Calculated properties

At the PBE0 level, MgBeSnPbAs4 (I-4) shows an enthalpy of mixing ΔH_mix from the I-4 end members MgBeSn2As4 and MgBePb2As4 of 5.741 meV atom⁻¹.